DFT results

Crystal, Space group, Case, Theory, Remark, Surface formation energy [J m-2]
Co5Te6, R-3, "(10-11) surface, 16.2 Å film", hybrid DFT (HSE06), doubtful: it includes the strain energy of another functional's geometry, 0.69
Y4N3, "I4/mmm, #139", "(100) face, 12.2 Å thick layer", DFT (r2SCAN), -, 1.03
V2MoO6, "P42/mnm, #136", "(101) face, 8.1 Å thick layer", DFT-PBEsol, -, 1.10
MgCd3Te4, Cm, "(010) surface, 6.9 Å film", r2SCAN+D3(BJ)-ATM, doubtful: it includes the strain energy of another functional's geometry, 0.36
SrGeF6 (strontium hexafluorogermanate), "Fm-3m, #225", "(001) face, 12.6 Å thick layer", HISS, doubtful: it includes the strain energy of another functional's geometry, 0.31
Sr2PdAg, "Fm-3m, #225", "(110) face, 5.3 Å thick layer", DFT-PBEsol, -, 0.52
ThSb (thorium monoantimonide), "Pm-3m, #221", "(110) face, 16.2 Å thick layer", PET-MAD-S 1.6 (machine-learned potential), -, 0.76
PbRu2O6, "P-31m, #162", "(10-11) face, 13.4 Å thick layer", MACE-MPA-0 (machine-learned potential), -, 0.38
Nb3Pd, Cmmm, "(010) surface, 4.4 Å film", CHGNet 0.3.0 (machine-learned potential), -, 1.53
Mn2Fe3Pd3Ni2, "P4mm, #99", "(110) face, 3.8 Å thick layer", SevenNet-0 (machine-learned potential), not the ground state, 1.23
Ir2Si, "Pnma, #62", "(100) face, 13.1 Å thick layer", DFT (r2SCAN), -, 2.53
Mg2NiO3, "P-3m1, #164", "(11-20) face, 8.9 Å thick layer", PBEsol+U, doubtful: it includes the strain energy of another functional's geometry, 2.31
GdAu2Si2, "I4/mmm, #139", "(100) face, 4.2 Å thick layer", DFT (r2SCAN), -, 1.17
ScRhAs, P-62m, "(10-10) surface, 17.0 Å film", MACE-MPA-0 (machine-learned potential), -, 1.42
ScZrIrAg, "F-43m, #216", "(110) face, 9.3 Å thick layer", PET-MAD-S 1.6 (machine-learned potential), -, 1.40
Ru4FeIr4, "I4/mmm, #139", "(101) face, 13.6 Å thick layer", DFT-PBEsol, -, 3.51
Mg2Si (magnesium silicide), "Pnma, #62", "(010) face, 8.3 Å thick layer", DFT-PBEsol, -, 0.93
Co2CuSn4, "R-3m, #166", "(10-11) face, 10.5 Å thick layer", vdW-DF-C09, doubtful: it includes the strain energy of another functional's geometry, 1.33
TaNiCu, "P-6m2, #187", "(11-20) face, 6.2 Å thick layer", EAM (force field), -, 1.73
HfGeO4 (hafnium germanate), "P-421m, #113", "(100) face, 11.6 Å thick layer", DFT (LDA), doubtful: it includes the strain energy of another functional's geometry, 1.46
Hf3Mn2Pd, "P4/mmm, #123", "(110) face, 9.0 Å thick layer", hybrid DFT (HSE06), doubtful: it includes the strain energy of another functional's geometry, 0.81
Pd6SiSb2, "P-62m, #189", "(10-10) face, 6.0 Å thick layer", DFT-PBEsol, -, 1.07
Co2PdNi, "P-6m2, #187", "(11-20) face, 7.7 Å thick layer", hybrid DFT (HSE06), doubtful: it includes the strain energy of another functional's geometry, 0.82
Mg2LaZn2Sn2, "R-3m, #166", "(11-20) face, 7.0 Å thick layer", DFT-PBEsol, -, 0.73